| formula | space group | case | functional | net spin moment of the cell [μB] | largest spin moment on one atom [μB] |
|---|---|---|---|---|---|
| RaB2PbO6 | R-3 | neutral fluorine in an interstitial position, 30-atom cell | r²SCAN | 1 | 0.116 |